NbP (space group I41md), (110) surface, 7.0 Å film
functional: DFT-PBE
remark: doubtful: it includes the strain energy of another functional's geometry
specific surface energy: 2.19 J/m^2

ZnMn2Se4 (space group I41/amd)
functional: DFT-PBE
density of states within about 0.4 eV of the Fermi energy: 0.444 states/eV per atom
near-E_F spin polarization: 60.51 %
maximum local spin moment: 3.769 μ_B

(010)-oriented Ge2N2O surface (space group Cmc21, #36), 8.8 Å thick film
functional: DFT-PBE
specific surface energy: 1.44 J/m^2

orthorhombic PtSi (space group Pnma), neutral N interstitial, 32-atom cell, Si-rich
functional: PET-OMat-S (machine-learned potential)
E_form: 2.30 eV

yttrium copper arsenide YCuAs2 (space group P4/nmm, #129), substitutional silicon on the arsenic site (SiAs) (4-fold site), 1 in every 16 substituted
functional: DFT-PBE
substitutional energy: 1.01 eV

anti-CdI2-type CTa2, neutral carbon vacancy (VC), cell size N_atoms = 27
functional: DFT-PBE
density of states within about 0.4 eV of the Fermi energy: 0.463 states/eV per atom

CrAu4 intermetallic (space group I4/m, #87), (110) surface, 13.9 Å thick film
functional: DFT-r2SCAN
density of states within about 0.2 eV of the Fermi energy: 0.361 states/eV per atom
near-E_F spin polarization: 28.34 %
maximum local spin moment: 3.938 μ_B

gamma-CuBr (space group F-43m, #216)
functional: DFT-PBEsol
a-axis lattice constant: 5.585 angstrom
ρ: 5.470 g/cm3
average distance from each atom to its closest neighbor: 2.418 angstrom
average distance from Cu to its 4 nearest neighbors: 2.418 angstrom
experiment: a = 5.69 Å (γ, cubic), density = 5.05 g/cm³